DFT results

Cr2S2ClI (Pmm2, no. 25) / DFT (LDA) / net moment 1.0 μB per atom